{"compound": "SiC", "space_group": "F-43m", "system": "N on Si's site at the C core of the 90° Shockley partial, Burgers vector 1/6⟨112⟩, line along ⟨110⟩, glide plane (111), core structure: glide set, with the double-period reconstruction, one defect per 12.3 Å of line", "method": "HSE06 on r²SCAN geometries", "remark": "the same calculation in r2SCAN missed its lab check in Si", "defect–dislocation interaction energy at defect charge q = +1, with attraction counted as positive [eV]": 3.16, "defect–dislocation interaction energy at defect charge q = 0, with attraction counted as positive [eV]": 3.48}